Calculated properties

Crystal; Symmetry; Case; Method; Maximum phonon energy [meV]
La3Pd4Si4; No. 71; -; DFT (r2SCAN); 46
GaAlN2; Pmc21; electrons; PBEsol on HSE06 bands; 105
Sc3As2Te; No. 139; -; PBEsol + spin-orbit coupling; 35
TaNbPt2; Cmmm; -; DFT (r2SCAN); 32
TaW; No. 8; -; DFT (r2SCAN); 25
NbNiAs; No. 62; -; DFT (r2SCAN); 36
Zr4AlC2S; No. 187; -; DFT (r2SCAN); 72
alpha-aluminum(III) oxide; No. 167; negative charge carriers (e⁻); PBEsol on HSE06 bands; 113
Sc3MgRu2; No. 123; -; DFT (r2SCAN); 39
Hf2NbC3; No. 164; -; DFT (r2SCAN); 88
Hf2ZrN; No. 65; -; PBEsol + spin-orbit coupling; 78
SrPtSi3; No. 107; -; DFT (r2SCAN); 48
Nd2Zn17; No. 166; -; DFT (r2SCAN); 32
YCu4Al8; I4/mmm; -; DFT (r2SCAN); 48
PtAg7; No. 225; -; PBEsol + spin-orbit coupling; 24
Sc3TlB; Pm-3m; -; PBEsol + spin-orbit coupling; 65